Calculated properties

Sn (space group P63/mmc, hexagonal); GFN1-xTB (tight binding); lowest zone-center optical phonon frequency (negative if imaginary) 24.41 cm-1
BaHf2PbS6 (space group P4/mmm, tetragonal); MACE-MPA-0 (machine-learned potential) (remark: without LO-TO splitting); highest-frequency Γ mode without LO–TO splitting 394 cm-1
HfSSe (space group P2/m, monoclinic), (100) plane strained biaxially by +1.5%; PET-OMat-S+D3(BJ) (machine-learned potential) (remark: without LO-TO splitting); highest-frequency Γ mode without LO–TO splitting 308 cm-1
Bi2CsF8Rb (space group P2/m, monoclinic), +1% (010) biaxial strain, out-of-plane dimension fixed; GGA-PBEsol (remark: doubtful); electron effective mass 1.23 m_0
orthorhombic LaO4Ta, (001) plane strained biaxially by +3%; PET-MAD-S 1.6 (machine-learned potential); strain energy 17.27 meV atom⁻¹; average in-plane stress (tensile positive) 6.680 GPa
K2NbO6Ta (space group P4/mmm, tetragonal), P = 2 GPa; HSE06@PBE; calculated minimum direct band gap 3.877 eV
BeSeTeZn (space group P3m1, trigonal); GGA-PBEsol (remark: doubtful); low-frequency dielectric constant 9.8
S2Sn (space group I-42d, tetragonal), (001) plane strained biaxially by +2.4%; WC; strain energy 0.080 meV atom⁻¹; average in-plane stress (tensile positive) 0.085 GPa